Calculated properties

[MACE-MPA-0 (machine-learned potential)] trigonal Mo2WHfN4 [P3m1, no. 156], at a pressure of 7.5 GPa: mean atomic volume = 10.3 Å3/atom
[rVV10] trigonal SnPb2I6 [P-3m1, no. 164]: mean atomic volume = 42.2 Å3/atom